DFT results

Within harmonic transition-state theory on r2SCAN+rVV10//rev-vdW-DF2, RuH₂(PF₃)₃* → RuH₂(PF₃)₂* + PF₃* on Ru(0001) (remark: the same calculation in rev-vdW-DF2 missed its lab check on barriers; a ligand is bound by another atom than usual; an earlier saddle may be higher) is found to have a log₁₀(k_−1/s⁻¹), reverse step, per site with θ = 1 for each reacting adsorbate, T = 300 °C of 7.3.